Simulation summary

compound  system  theory  remark  oxygen-17 quadrupolar coupling C_Q [MHz]
a-InGaZnO4 (cooling rate 270 K/ps)  O atom (bonded to 1 In, 2 Ga and 1 Zn; 3.86 Å from the defect) at interstitial H (charge -1; as H on metal; nearest metals Zn at 1.7 Å, In at 1.9 Å, Ga at 2.9 Å, In at 3.1 Å and Ga at 3.5 Å)  LAK on r2SCAN geometries  such values missed their lab check; a learned potential made the glass; usually not the lowest form at this charge; includes a lasting rearrangement of the glass  2.78